Calculated properties

formula, space group, case, method, shortest Zn–Zn distance [Å]
cubic ZnRu₇Si₈, Fd3̄m, far configuration, DFT (r2SCAN), 5.067
Ir4ZnSn7, Amm2, middle pair, DFT (r2SCAN), 4.457